Computed values

[r²SCAN+rVV10] free-standing wz-AlN(0001) (bulk space group P6_3mc, thickness of 6 cation layers), 2×2 cell, with 1 × (Cl⁻ added on the positive face and H⁺ added on the negative face) per 33 Å² cell, faces named by its polarization as cut (remark: not checked against measurements; the film left that phase as it relaxed, and what it became depends on the search): average bond length of Cl bonded to 1 cation at the positive polar face = 2.12 angstrom, average Bader charge of Cl with 1 cation neighbour(s) at the positive polar face = -0.83 e, avg. N bond length (N CN = 3, positive polar face) = 1.79 angstrom, mean Bader partial charge on nitrogen atoms bridging 3 cations at the face toward which the polarization points = -2.34 e, avg. N bond length (N CN = 4, positive polar face) = 1.88 angstrom, mean Bader partial charge on nitrogen atoms bridging 4 cations at the face toward which the polarization points = -2.41 e
[r²SCAN+rVV10] 6-cation-layer rutile (P42/mnm) TiO2(100) slab in vacuum, 2×2 cell, 1 × (O → 2 Cl) on each face, 54 Å² cell (remark: not checked against measurements): average bond length of surface Cl bonded to 1 cation = 2.22 angstrom, mean Bader charge on surface chlorine atoms coordinated to 1 cation = -0.53 e, mean cation–Cl bond length for 2-coordinate Cl at the surface = 2.42 angstrom, average Bader charge of surface Cl_2c = -0.60 e, mean cation–O bond length for 2-coordinate O at the surface = 1.82 angstrom, average Bader charge of surface O_2c = -1.03 e